First-principles data

Crystal & Case & Functional & Remark & Initial-state Zn 2p core-level binding-energy shift relative to the perfect crystal, averaged over 4 atoms 2.6 Å from the defect center [eV] & Initial-state Se 3d core-level binding-energy shift relative to the perfect crystal, averaged over 11 atoms 4.0 Å from the defect center [eV] \\
\hline
ZnSe (zinc(II) selenide) & $\mathrm{Cl_{Se}}$, q = +1 & DFT (r2SCAN) & such values missed their lab check, which had only other elements & 0.58 & 0.39 \\